Calculated properties

Formula; Symmetry; System; Theory; Remark; Result
K2NaP; F-43m, No. 216; temperature: 600, doping: 21; r2SCAN; -; computed bandgap including spin-orbit coupling (negative if the bands overlap) 1.62 eV
KLiTe; P4/nmm, No. 129; carriers: holes; a model fitted to full electron-phonon transport (PBEsol, on bands fitted to HSE06's, with spin-orbit coupling); -; maximum p-type power factor (direction-averaged, from a model fitted to full matrix elements) 3.1 μW/(cm K²)
LaGa4; I4/mmm; -; phonons alone in PBEsol, at 300 K; -; electron λ_mfp(300 K) 7.4 nm
Ni3Sn-type La3Al; P63/mmc; -; r2SCAN+rVV10; -; magnetization M 0.00 μ_B/atom
DyAs; Fm-3m; -; r2SCAN; 4f moments left out; magnetization M 0.00 μ_B/atom
Na2AuSbTe4; I-42m, No. 121; -; r2SCAN+rVV10; -; "calculated density 6.27 g/cc; energy relative to competing phases 144 meV/atom; cohesive energy E_c 2.72 eV/atom; N(E_F) 0.18 per eV per atom"
K2ZrTeO6; Fm-3m; -; r2SCAN, averaged at 300 K; -; direction-averaged hole mass 2.00 m_0
KGaSe2; C2/c, No. 15; -; r2SCAN+rVV10; -; "calculated density 3.81 g/cc; energy relative to competing phases 48 meV/atom; cohesive energy E_c 3.42 eV/atom"